First-principles data

the reaction MoO2Br2* + H* → MoO2Br* + HBr* on Mo(110) precovered with 10.7 H per nm² (1.12 nm² cell) was studied in rev-vdW-DF2 (remark: this method missed its lab check on clean surfaces' barriers; it may split as it lands; only an estimate, as no saddle converged), where its activation barrier from the separately adsorbed reactants equals 2.75 eV.
the reaction cymene* + O* → cyclo[C(CH(CH3)2)CHCHC(CH2)CHCH]* + OH* on Ru(0001) (cymene: p-cymene) was studied in r2SCAN+rVV10//rev-vdW-DF2 (remark: the same calculation in rev-vdW-DF2 missed its lab check), where its activation barrier from the separately adsorbed reactants equals 1.41 eV.